DFT results

Ni6 Pd1 V2 (space group C2/m, No. 12); DFT (r2SCAN); average QTAIM atomic volume of V 9.2 Å^3; average QTAIM atomic volume of Ni 11.4 Å^3; average QTAIM atomic volume of Pd 15.2 Å^3
hexagonal La2O2S; DFT (r2SCAN); average QTAIM atomic volume of La 19.6 Å^3; average QTAIM atomic volume of O 15.4 Å^3; average QTAIM atomic volume of S 29.3 Å^3
Pd3 S4 Sm1 (space group Pm-3n, No. 223); DFT (r2SCAN); average QTAIM atomic volume of Sm 16.9 Å^3; average QTAIM atomic volume of Pd 18.3 Å^3; average QTAIM atomic volume of S 19.8 Å^3
La6GeTe5 (space group C2/m); r2SCAN+rVV10; average QTAIM atomic volume of La 24.7 Å^3; average QTAIM atomic volume of Ge 37.9 Å^3; average QTAIM atomic volume of Te 42.8 Å^3
Bi2 Cu2 O4 Sc1 Se2 (space group I4/mmm, No. 139); r2SCAN+rVV10; average QTAIM atomic volume of Bi 19.6 Å^3; average QTAIM atomic volume of Cu 12.4 Å^3; average QTAIM atomic volume of Sc 8.7 Å^3; average QTAIM atomic volume of O 12.7 Å^3; average QTAIM atomic volume of Se 25.3 Å^3
O4 Pb2 Pt1 (space group Pbam, No. 55); DFT (r2SCAN); average QTAIM atomic volume of Pb 25.2 Å^3; average QTAIM atomic volume of Pt 13.0 Å^3; average QTAIM atomic volume of O 13.0 Å^3
Rh8 Ta1 (space group I4/mmm, No. 139); DFT (r2SCAN); average QTAIM atomic volume of Ta 11.6 Å^3; average QTAIM atomic volume of Rh 14.4 Å^3
La2 Mn1 Rh1 Si4 (space group Amm2, No. 38); DFT (r2SCAN); average QTAIM atomic volume of La 21.2 Å^3; average QTAIM atomic volume of Mn 13.1 Å^3; average QTAIM atomic volume of Rh 20.4 Å^3; average QTAIM atomic volume of Si 19.3 Å^3
La3 Sn1 Te2 (space group Immm, No. 71); r2SCAN+rVV10; average QTAIM atomic volume of La 25.0 Å^3; average QTAIM atomic volume of Sn 45.2 Å^3; average QTAIM atomic volume of Te 43.4 Å^3
Hf1 Li4 O6 Pt1 (space group C2, No. 5); DFT (r2SCAN); average QTAIM atomic volume of Li 3.0 Å^3; average QTAIM atomic volume of Pt 12.4 Å^3; average QTAIM atomic volume of Hf 9.7 Å^3; average QTAIM atomic volume of O 13.4 Å^3
SrIrZn2 (space group Cmcm); DFT (r2SCAN); average QTAIM atomic volume of Sr 20.3 Å^3; average QTAIM atomic volume of Ir 27.2 Å^3; average QTAIM atomic volume of Zn 19.0 Å^3
Bi1 Fr4 K2 Sb1 (space group P-6m2, No. 187); r2SCAN+rVV10; average QTAIM atomic volume of Fr 51.0 Å^3; average QTAIM atomic volume of K 27.4 Å^3; average QTAIM atomic volume of Bi 75.5 Å^3; average QTAIM atomic volume of Sb 73.4 Å^3
H1 Ho1 O1 (space group F-43m, No. 216); DFT (r2SCAN); average QTAIM atomic volume of Ho 13.4 Å^3; average QTAIM atomic volume of O 14.3 Å^3; average QTAIM atomic volume of H 8.1 Å^3
Cu3CoCr8Se16 (space group P-4m2); DFT (r2SCAN); average QTAIM atomic volume of Cu 14.9 Å^3; average QTAIM atomic volume of Co 14.2 Å^3; average QTAIM atomic volume of Cr 10.6 Å^3; average QTAIM atomic volume of Se 26.1 Å^3
Ti8SnBi2 (space group C2/m); DFT (r2SCAN); average QTAIM atomic volume of Ti 15.2 Å^3; average QTAIM atomic volume of Sn 27.4 Å^3; average QTAIM atomic volume of Bi 29.9 Å^3
Mn1 O6 Pd3 (space group Cmmm, No. 65); r2SCAN+U; average QTAIM atomic volume of Mn 9.8 Å^3; average QTAIM atomic volume of Pd 12.8 Å^3; average QTAIM atomic volume of O 10.6 Å^3